Computed values

tetragonal Sn2Zn (I4/mcm) by r²SCAN+rVV10 -> formation energy 0.2 eV atom⁻¹
rammelsbergite (NiAs2) (Pnnm) by r²SCAN -> formation energy -0.3 eV atom⁻¹
anilite (Cu7S4) by r²SCAN -> formation energy -0.2 eV atom⁻¹
Al2AsP (P-4m2) by r²SCAN+rVV10 -> formation energy -0.7 eV atom⁻¹
Hf5NbC6 (C2/m) by r²SCAN -> formation energy -1.0 eV atom⁻¹
orthorhombic CdCu2GeS2Se2 (Pmn21) by r²SCAN -> formation energy -0.5 eV atom⁻¹
orthorhombic Ba3NiO4 (Pbam) by r²SCAN -> formation energy -2.2 eV atom⁻¹
monoclinic Mg3Os2P2 (C2/m) by r²SCAN -> formation energy -0.3 eV atom⁻¹
rhombohedral Ho3O6Sc (R-3) by HSE06 -> formation energy -3.8 eV atom⁻¹
Ag5In2Cl12 (P-1) by r²SCAN -> formation energy -0.9 eV atom⁻¹
AlTa2O6 (P42/mnm) by r²SCANh -> formation energy -3.1 eV atom⁻¹
orthorhombic In2MgO4 (Pnma) by r²SCAN -> formation energy -2.0 eV atom⁻¹
monoclinic F6HPd (C2/c) by r²SCAN -> formation energy -1.3 eV atom⁻¹
tetragonal Fe2Ga3Mn4 (I4/mmm) by r²SCAN -> formation energy -0.1 eV atom⁻¹
orthorhombic Ta6TiW5 (Amm2) by r²SCAN -> formation energy 0.0 eV atom⁻¹
tetragonal Cu9Ge4Sr (I4/mcm) by r²SCAN -> formation energy -0.2 eV atom⁻¹
hexagonal CaCuSb (P63/mmc) by r²SCAN -> formation energy -0.8 eV atom⁻¹
monoclinic Cu2HgSeSnTe3 (Cm) by r²SCAN+rVV10 -> formation energy -0.2 eV atom⁻¹
ZnBe2Te3 (Cc) by r²SCAN+rVV10 -> formation energy -0.5 eV atom⁻¹
trigonal AgLa6Pd2 (P-31m) by r²SCAN -> formation energy -0.3 eV atom⁻¹
orthorhombic K2O3Pb (Cmc21) by r²SCAN+rVV10 -> formation energy -1.4 eV atom⁻¹
monoclinic FeO6Sr2U (P21/c) by r²SCAN+U -> formation energy -3.0 eV atom⁻¹
orthorhombic CoLa4Ni (Pmc21) by r²SCAN -> formation energy -0.1 eV atom⁻¹
BiScCr2O8 (F222) by r²SCAN+U -> formation energy -2.1 eV atom⁻¹